r²SCAN gives La2Al3Sn3 (Pmmm) a Sn 5s orbital occupancy per atom of 1.4, a tin 5s band centre (filled states only, Fermi level at zero) of -7.12 eV, a Sn 5p orbital occupancy per atom of 2.5 and a tin 5p band centre (filled states only, Fermi level at zero) of -2.72 eV.
r²SCAN predicts that LaScP (P4/nmm) has a La 5d orbital occupancy per atom of 2.2, a lanthanum 5d band centre (filled states only, Fermi level at zero) of -1.98 eV, a La 4f orbital occupancy per atom of 0.1, a lanthanum 4f band centre (filled states only, Fermi level at zero) of -1.71 eV, a Sc 3d orbital occupancy per atom of 1.9 and a scandium 3d band centre (filled states only, Fermi level at zero) of -1.61 eV.
r²SCAN gives HfFeRuSi (F-43m) a Si 3p orbital occupancy per atom of 2.8 and a band center ε_3p − E_VBM of occupied Si states of -4.45 eV.
r²SCAN gives Ca2Au4Zn5 (Fmmm) an Au 5d orbital occupancy per atom of 9.8, a gold 5d band centre (filled states only, Fermi level at zero) of -4.91 eV, a Zn 3d orbital occupancy per atom of 10 and a zinc 3d band centre (filled states only, Fermi level at zero) of -7.59 eV.
r²SCAN predicts that Na2TbMoO4(PO4) (Ibca) has an O 2p orbital occupancy per atom of 4.9 and a band center ε_2p − E_VBM of occupied O states of -1.84 eV.
r2SCAN+U gives CaCoTeO6 (C2) a Co 3d orbital occupancy per atom of 6.9, a band center ε_3d − E_VBM of occupied Co states of -3.33 eV, a Te 5s orbital occupancy per atom of 0.7, a band center ε_5s − E_VBM of occupied Te states of -9.18 eV, a Te 5p orbital occupancy per atom of 1.2 and a band center ε_5p − E_VBM of occupied Te states of -5.25 eV.
r²SCAN predicts that Sc3NbRh4 (P4/mmm) has a Sc 3d orbital occupancy per atom of 1.8, a scandium 3d band centre (filled states only, Fermi level at zero) of -2.74 eV, a Nb 4d orbital occupancy per atom of 4.1, a niobium 4d band centre (filled states only, Fermi level at zero) of -2.83 eV, a Rh 4d orbital occupancy per atom of 8.4 and a rhodium 4d band centre (filled states only, Fermi level at zero) of -3.04 eV.
r²SCAN gives V6InGe (Pm-3) a Ge 4s orbital occupancy per atom of 1.4, a germanium 4s band centre (filled states only, Fermi level at zero) of -9.47 eV, a Ge 4p orbital occupancy per atom of 3.3 and a germanium 4p band centre (filled states only, Fermi level at zero) of -3.51 eV.